First-principles data

| Formula | Symmetry | System | Method | Remark | Result |
|---|---|---|---|---|---|
| TiN(111), with a full layer of NH in the places of the next N | - | O atom (bonded to Ru; accepting an H bond from N; one of 2 alike) of intact adsorbed RuO4, coverage 1.08 per nm² | RPBE ΔSCF on r2SCAN+rVV10 geometries | not checked against measurements; an idealized termination; a bond of the surface opens | core-level O 1s binding-energy shift (relative to O bonded to Ru in gaseous RuO4, after adding the adsorbate-free surface's work function) -7.25 eV |
| CH3OH adsorbed on Rh(111) precovered with 2.5 Me-amd per nm² | - | 1.57 nm² cell, Me-amd: N,N'-dimethylacetamidinate | rev-vdW-DF2 | - | longest C-H bond length within the adsorbate 1.11 Å; C-O bond length within the adsorbate 1.43 Å; O-H bond length within the adsorbate 0.99 Å |
| a-Ga-Zn-O (cation ratio Ga:Zn = 1:1) | - | Ga atom (neighbours O at 1.82, 1.83 and 1.93 Å; H at 1.63 Å; nearest metal Ga at 3.05 Å; 1.63 Å from the defect) at an O vacancy holding one H (charge +1; as H on metal; the missing O was bonded to 1 Ga and 2 Zn; nearest metals Ga at 1.7 Å, Zn at 2.0 Å, Zn at 2.2 Å, Zn at 2.9 Å and Zn at 3.8 Å) | HSE06 on r2SCAN geometries | such values missed their lab check; a learned potential made the glass | quadrupole coupling C_Q of ⁷¹Ga 15.9 MHz; field-gradient asymmetry η 0.57 |
| Cu | Fm-3m | (100) cleavage through a layer of substitutional Ru on Cu sites, Ru coverage 3.92 atoms nm⁻² or 1 per 4 primitive 1×1 cells, no net cell charge, cleavage through a 1.79 Å interlayer gap | PBEsol on rescaled r2SCAN geometries | the same calculation in r2SCAN missed its lab check; may be of another magnetic state | change in the relaxed work of separation per Ru atom (its segregation energy from the crystal to the new surface, negative if it embrittles) 0.69 eV; relative change in the relaxed work of separation (from the pure crystal's) 11.9 % |
| BCl$_{3}$ on alpha-cristobalite SiO$_{2}$(101) bearing 4.9 surface NH$_{2}$ groups per nm² | - | adsorbed as the whole molecule, 0.61 per square nanometre | r2SCAN+rVV10 | not checked against measurements; the surface is metastable, as it has a lower form | adsorption energy (negative if bound) -1.62 eV |
| a Ge dangling bond (backed by three Ge) with added NH2 near the interface of GeO2 on Ge(001) | - | 1.4 Å into the Ge from interface 2 | HSE | one site in one model; the site was built around H, so may be tight; a lower structure may be missing; the passivant also bonds to other atoms; its depth differs with its charge; not checked against measurements | binding energy (positive if bound) relative to a free NH2 radical (charge 0 before and after) 2.85 eV; binding energy (positive if bound) relative to a free NH2 radical (Fermi level at the VBM of Ge) 2.85 eV; binding energy (positive if bound) relative to a free NH2 radical (Fermi level at mid-gap of Ge) 2.64 eV; binding energy (positive if bound) relative to a free NH2 radical (Fermi level at the CBM of Ge) 2.31 eV |
| P-for-Si substitution near the Si$_{4}$O$_{5}$N$_{2}$/Si(001) interface | - | 1.6 Å deep in the a-Si$_{4}$O$_{5}$N$_{2}$ layer measured from interface 2, bonded to 1 N and 3 O | HSE | one site in one model; one charge is only metastable; includes a wider rearrangement of the stack; this method missed its lab check | transition level above valence band of amorphous Si4O5N2 (+1/-1) 3.69 eV; transition level below conduction band of amorphous Si4O5N2 (+1/-1) 2.31 eV; transition level above valence band of Si (0/-1) 1.38 eV; transition level below conduction band of Si (0/-1) -0.25 eV; transition level above valence band of amorphous Si4O5N2 (0/-1) 3.64 eV; transition level below conduction band of amorphous Si4O5N2 (0/-1) 2.36 eV |
| amorphous In-Zn oxide (In:Zn = 1:5) | - | 12 In atoms, defect-free, quenched sample 3 | r2SCAN with semicore states | such values missed their lab check, which had only other elements; a learned potential made the glass | mean size of the quadrupole coupling C_Q of ¹¹⁵In (over all) 204 MHz; mean size of the quadrupole coupling C_Q of ¹¹⁵In (over the 6 bonded to 5 O) 228 MHz; mean size of the quadrupole coupling C_Q of ¹¹⁵In (over the 6 bonded to 6 O) 179 MHz |